Calculated properties

| Formula | Space group | Case | Theory | Remark | Result |
|---|---|---|---|---|---|
| reaction Mo(HN(CH3)2)(N(CH3)2)3N* → Mo(N(CH3)2)3N* + HN(CH3)2* on Mo/N-terminated β-Mo2N(001) | - | - | r2SCAN+rVV10//rev-vdW-DF2 | the same calculation in rev-vdW-DF2 missed its lab check; only an estimate, as no saddle converged | E_TS − E_IS, with the adsorbed reactant as initial state 0.96 eV |
| orthorhombic-phase (100) Hf0.5Zr0.5O2 on top of a-SiO2 | - | interstitial H (charge -1; 4.2 Å into the orthorhombic Hf0.5Zr0.5O2 from the interface; nearest its centre are H at 0.0 Å, Zr at 1.9 Å and Hf at 2.0 Å) in a stack | PBEsol on HSE06 geometries | atoms' shifts narrowly missed their lab check; one small model of the interface; the alloy is an ordered stand-in | initial-state contribution to the defect-induced O 1s binding-energy shift of an atom 3.4 Å from the defect's center -0.13 eV; initial-state contribution to the defect-induced O 1s binding-energy shift of an atom 3.6 Å from the defect's center -0.22 eV |
| W2C | P-31m | interstitial Mn | r2SCAN | not checked against measurements | solution energy of Mn relative to bulk Mn 3.92 eV |
| diffusion of the pair of substitutional Cu and a vacancy on Si sites in bulk fluorite CoSi2 | - | - | PBEsol | not checked against measurements | migration energy 1.63 eV |
| single F atom inserted into amorphous TiN | - | gas-phase F2 in equilibrium with the half-filled most stable site, ideal-gas approximation, mean over simulation cells | RPBE on rescaled r2SCAN geometries | not checked against measurements; the glass itself settled at a site, which makes this unsure; a most stable site has a host atom moved to another place, and a lower one may have been missed; a cell of the glass isn't fully settled; a learned potential made the glass | log₁₀(P_gas/1 bar) at T = 25 °C -137.0; log₁₀(P_gas/1 bar) at T = 100 °C -107.8; log₁₀(P_gas/1 bar) at T = 400 °C -56.2 |
| TiO2 glass | - | reaction Ti-O + HBr → Ti-Br + H-O of one molecule with one Ti-O bond, state: product, site: one 1.92 Å bond selected for low TS energy, attacked Ti neighbours: 5 O, leaving O neighbours: 3 Ti, angles to the bond at O: 101°, 131° | r2SCAN+rVV10 | a learned potential made the glass; other bonds change too; the molecule falls apart with no barrier; the attacked bond doesn't fully break | distance between the attacked Ti and the leaving O 2.14 Å; Ti(attacked)–Br(molecule) distance 2.88 Å; distance d(Br–H) between the molecule's Br and the H being transferred 2.15 Å; internuclear distance r from the migrating H to the leaving-group O 1.00 Å |
| alpha-quartz GeO2 | P3121 | Y on Ge's site, net spin 2 μB at charge +1 and 1 μB at charge 0 | DD-r2SCAN | it has rearranged away from the named sites; the same atoms are lower as another defect; the spin is unsure | generalized coordinate change ΔQ, charge states +1/0 11.09 amu^½ Å; ΔR_max between charge states +1 and 0 0.81 Å |
| reaction Ti(N(CH3)2)3(Cp)* + H* → Ti(N(CH3)2)3* + CpH* on Si/Ti-terminated C54-TiSi2(131) (axes a < b < c) | - | - | RPBE//rev-vdW-DF2 | an adsorbate's ring lies on the surface, and has nearly left its metal; only an estimate, as no saddle converged | activation barrier from reactants adsorbed at infinite separation 0.38 eV |
| the reaction Ir(acac)(CO)2* → Ir(CO)2* + acac* on Ir(100) | - | acac: acetylacetonate | harmonic transition-state theory on r2SCAN+rVV10//rev-vdW-DF2 | the same calculation in rev-vdW-DF2 missed its lab check on barriers; it probably has a faster way to split; only an estimate, as no saddle converged | log10 of the rate constant of the forward reaction in s⁻¹ at 200 °C 7.4; log10 of the rate constant of the forward reaction in s⁻¹ at 300 °C 8.5; log10 of the rate constant of the forward reaction in s⁻¹ at 400 °C 9.3; log10 of the reverse reaction rate per site in s⁻¹ at unit coverages and 300 °C 2.8; log₁₀ of the surface reaction probability per collision from the gas phase at 300 °C 0.0 |
| wurtzite GaN | P63mc | Be on Ga's site, charge 0, spin 1/2, about C3v symmetry, nucleus: Ga with 4 N at 1.93 to 1.95 Å, 1.94 Å from the atom with the most spin, mean of 3 alike | DD-PBE0 on HSE06 geometries | - | ⁶⁹Ga quadrupolar coupling constant C_Q 13.8 MHz; ∫(ρ↑ − ρ↓) dV over the atom's Voronoi cell -0.005 electrons |
| surface dissociation step H2O2(ad) → 2 OH(ad) on cobalt(0001) | - | - | harmonic transition-state theory on rev-vdW-DF2 | this method missed its lab check on barriers; only an estimate, as no saddle converged | log10 of the rate constant of the forward reaction in s⁻¹ at 200 °C 12.9; log10 of the rate constant of the forward reaction in s⁻¹ at 300 °C 13.0; log10 of the rate constant of the forward reaction in s⁻¹ at 400 °C 13.1; log10 of the reverse reaction rate per site in s⁻¹ at unit coverages and 300 °C -20.7; log₁₀ of the surface reaction probability per collision from the gas phase at 300 °C 0.0 |
| clean InP(110) surface | - | etch step CHF3(g) → CHF2 (on 1 P) + F (on 1 In) (CHF3 breaking its C-F bond), 1.47 nm² surface cell | r2SCAN+rVV10 | - | Bader atomic charge of the reacting indium atom in the transition-state structure 1.11 e; Bader atomic charge of the reacting phosphorus atom in the transition-state structure -0.85 e; Bader atomic charge of the reacting carbon atom in the transition-state structure 1.61 e; Bader atomic charge of the reacting fluorine atom in the transition-state structure -0.69 e |
| Ge(110), with one H on each top Ge atom | - | etch step Cl2(g) → Cl (on a further H) + Cl (on the site's own Ge and its neighbour Ge), with the surface's Ge-Ge (the named bond) and Ge-Ge and Ge-H parted, which frees HCl (the first reaction of Cl2 near the Ge-Ge back bond of (*Ge)(*GeH)GeCl2; once the site has reacted with 1 HCl), 1.36 nm² cell | transition-state theory on RPBE//r2SCAN+rVV10 | r2SCAN+rVV10 missed its lab check on barriers; a lower path may exist; another bond may react more easily | log10(rate/s⁻¹) per free site, from the gas at 1 Torr and 25 °C -5.8; log10(rate/s⁻¹) per free site, from the gas at 1 Torr and 250 °C -2.1; log10(rate/s⁻¹) per free site, from the gas at 1 Torr and 600 °C -0.1 |
| zinc-blende GaAs | F-43m | Zn on Ga's site next to a vacancy of As, charge -1, spin 1/2, about Cs symmetry, nucleus: Ga with 3 As at 2.51 to 2.64 Å and 1 Ga at 2.88 Å, 3.55 Å from the atom with the most spin, mean of 2 alike | DD-PBE0 on HSE06 geometries | this charge is never the stable one; the isotropic part lacks core polarization | ⁶⁹Ga isotropic hyperfine coupling 233 MHz; ⁶⁹Ga anisotropic hyperfine parameter b (A∥ = a + 2b) 7.39 MHz |
| V_O defect in amorphous In-W oxide, In/W = 14/1 | - | no. of sampled sites that can trap electrons: 18, Fermi level position: CBM | r2SCAN | a learned potential made the glass; not checked against measurements; single trapped electrons weren't searched, and may be lower in hybrids | site fraction with stable q = +2 94 %; site fraction with stable q = 0 6 % |
| diamond cubic elemental silicon | - | complex of a substitutional carbon impurity and a substitutional tellurium impurity, ground-state configuration in each charge state | r2SCAN | - | V_rel (q = 0) -7.0 Å³; rate of change of formation energy with (001) in-plane biaxial tensile strain at charge 0 54 meV/%; rate of change of the formation energy with uniaxial-stress tensile strain along [110], q = 0, lowest value over orientations -43 meV/%; maximum ∂E_form/∂ε over orientations, uniaxial tension along [110] with lateral relaxation, charge state 0 94 meV/% |
| hydroxylated hexagonal La2O3(0001) (10.0 OH/nm²) | - | N atom (in C6H17N2OZr; bonded to 2 C and Zr; one of 2 alike) of the adsorbed product of the step O-Zr(NEtMe)3* + H2O → O-Zr(NEtMe)2(OH)* + HNEtMe (earlier: Zr(NEtMe)4 binds at O-H and loses NEtMe as HNEtMe), θ = 0.83 nm⁻² | r2SCAN ΔSCF on r2SCAN+rVV10 geometries | not checked against measurements; one of several forms of this termination; the surface is metastable, as it has a lower form; the product may have lower forms | initial-state part of the N 1s shift (relative to N bonded to 2 C and Zr in gaseous Zr(NEtMe)4) -0.88 eV |
| gas-phase dissociation MnCp(CO)2(N2) → Mn(CO)2(N2) + Cp | - | - | PBE0-D3(BJ)//ωB97X-D3(BJ) | not checked against measurements; the double hybrid and the other functionals disagree | D_0 4.01 eV |
| gaseous TaCl4(Me-amd) | - | name: tetrachloro(N,N'-dimethylacetamidinato)tantalum | binary-encounter-Bethe (BEB) theory on Hartree-Fock orbitals with an ωB97M-V threshold | not checked against measurements | total EI cross section (10 eV) 0.174 Å²; total EI cross section (12 eV) 0.592 Å²; total EI cross section (15 eV) 3.25 Å²; total EI cross section (20 eV) 9.67 Å²; total EI cross section (30 eV) 19.1 Å²; total EI cross section (50 eV) 27.1 Å² |
| amorphous In-Ga-O with In:Ga = 1:5 | - | Ga atom (bonded to 5 O; to 6 O without the defect; 2.20 Å from the defect) at an O vacancy holding two H (charge +2; as one H on metal and a hydroxyl; the missing O was bonded to 3 Ga; nearest metals Ga at 1.9 Å, Ga at 2.2 Å, Ga at 2.3 Å, In at 3.5 Å and Ga at 3.7 Å) | r2SCAN | not checked against measurements; a learned potential made the glass; without the cell's charged background, about 0.2 eV higher per unit of positive charge; with the core hole its sign may differ | Ga 1s binding energy shift in the initial-state approximation, relative to the Ga mean in the pristine film 0.26 eV; ΔE_B(Ga 1s, initial state) with respect to the same site in the defect-free cell 0.93 eV |
| gas-phase protolysis Hf(N(CH3)2)3Cp + CH3OH → Hf(N(CH3)2)2(CH3O)Cp + HN(CH3)2 | - | - | ωB97X-D3(BJ) | - | d(Hf-N) for the reacting bond of reactant 1 2.05 Å; Mayer bond order (MBO) of the reactive Hf–N bond in the first reactant 1.04; Hf partial charge in the first reactant (Hirshfeld scheme) 0.63 e; H–O interatomic distance for the bond undergoing reaction in the second reactant 0.96 Å; Mayer bond order of the reacting H-O bond in the second reactant 0.98 |
| C on O's site with added H near the interface of amorphous SiO2 on amorphous InGaZnO4 | - | 1.7 Å into the amorphous InGaZnO4 from interface 1 | HSE06 | one site in one model | net magnetic moment (spin only) in charge state +1 0.00 μ_B |
| [Hf(C2H2O3)(H2O)6]²⁺(aq) | - | dodecahedral, singlet, ligand bound by 1 alcohol O and 1 carboxyl O; ligand, in any protonation state: glycolate | ωB97M-V/SMD//B3LYP-D4 with no outer waters | - | Wiberg bond order from Hf to the ligand's alcohol O 0.85; Hf–O(carboxy) WBI 0.53; smallest Hf–O(water) Wiberg bond index (WBI) 0.32; max. WBI(Hf–OH2) 0.40 |
| Pca2_1 HfO2:(Al,Sc) with 3.12% Al and 3.12% Sc on the cation sublattice and 1.56% charge-compensating V_O on the O sublattice | - | zero stress, one Hf30AlScO63 special quasirandom structure (SQS) | r2SCAN | - | direction-averaged clamped-strain static permittivity 21.4; static dielectric constant along the long a axis at fixed strain 18.8; κ along b (static, fixed strain) 23.2; static dielectric constant along the polar c axis at fixed strain 22.0 |
| reaction Hf(NH2)CpCl2* → Hf(NH2)CpCl* + Cl* on Hf/N-terminated HfN(100) | - | - | RPBE//rev-vdW-DF2 | this method puts whole depositions too far uphill | ΔE_r (each adsorbed species calculated separately) -0.21 eV |
| aqueous oxidation of the Si-H bond of Si(SiH3)(PH2)(OH)-H (a cluster model of silicon with phosphorus) by peracetic acid | - | reactants plus 3 explicit H2O, etchant conc. 1 M, multistep oxidative route | PBE0-D3(BJ)/SMD//B3LYP-D4 | this method missed its lab check; in ωB97M-V/SMD it lies below a neighboring minimum, so is no barrier from that side | ΔG at 25 °C from the separated reactants to the first transition state (Si–O bond formation with hydrogen transfer) 62.0 kJ mol⁻¹ |
| Ca-Ge co-doped wurtzite AlN with 25% Ca and 25% Ge on the cation sites | - | fully relaxed, one Al24Ca12Ge12N48 SQS, lowest unconstrained polarization switching pathway found for 48 f.u. | r2SCAN+rVV10 | - | V‡ per cation site 24.25 Å³; c/a ratio at the transition state 1.579; calculated E_gap (at the transition state) 1.46 eV |
| ordered Hf0.5Zr0.5O2 | Pc | oxygen–zirconium divacancy, O position, neighbour shell 1 Hf + 2 Zr averaging 2.11 Å, spin moment 0 μB at q = -2, 1 μB at q = -3 | r2SCAN | such barriers missed their lab check, and real ones can be far lower | classical electron capture barrier at charge -2 from the configuration coordinate diagram 0.13 eV |
| GaSb | F-43m | S on Sb's site at the Ga core of the 30° Shockley partial, Burgers vector 1/6⟨112⟩, line along ⟨110⟩, glide plane (111), core structure: glide set, with its core atoms paired along the line, one defect per 17.3 Å of line | HSE06 on r2SCAN geometries | the same calculation in r2SCAN missed its lab check in Si; includes the potential of a charged line, which depends on the cell; an electronic state is unsure | binding energy to the dislocation (positive = attractive) at a Fermi level 0.1 eV above the VBM 0.50 eV; binding energy to the dislocation (positive = attractive) at a Fermi level 0.69 eV above the VBM 0.50 eV |
| atomic Al adsorbed on Al/Co-terminated CoAl(110) precovered with 7.7 Al(CH3) per nm² | - | 0.91 nm² cell | RPBE//rev-vdW-DF2 | the same calculation in rev-vdW-DF2 missed its lab check on clean surfaces | E_form relative to bulk Al 0.50 eV; adsorption energy relative to that on the clean surface (positive = destabilized) 0.84 eV |
| hydrogenated amorphous silicon carbonitride (SiCN:H) with 21% H (modelled as Si46N32C26H28) | - | reaction Si-C + H2 → Si-H + H-C of one molecule with one Si-C bond, at one 1.9 Å bond picked as typical, with the attacked Si bonded to 3 N and 1 C, and the leaving C to 1 H and 3 Si at angles of 87°, 123° and 136° to the bond | r2SCAN+rVV10 | this method missed its lab check on reaction energies; the glass is a bond-switching model; this glass's gap and easiest reactions may be those of defects | Gibbs energy of reaction Δ_rG (25 °C, all partial pressures 1 bar) 2.71 eV; Gibbs energy of reaction Δ_rG (400 °C, all partial pressures 1 bar) 3.23 eV; Gibbs energy of reaction Δ_rG (900 °C, all partial pressures 1 bar) 3.94 eV |
| elementary step SiI2OH* → SiIOH* + I* on Si-terminated MoSi2(10-11) (hexagonal phase) | - | - | harmonic transition-state theory on r2SCAN+rVV10//rev-vdW-DF2 | the same calculation in rev-vdW-DF2 missed its lab check on barriers; the barrier may be too low, as DFT didn't follow the whole path | log10 of the rate constant of the forward reaction in s⁻¹ at 200 °C 11.4; log10 of the rate constant of the forward reaction in s⁻¹ at 300 °C 11.6; log10 of the rate constant of the forward reaction in s⁻¹ at 400 °C 11.8 |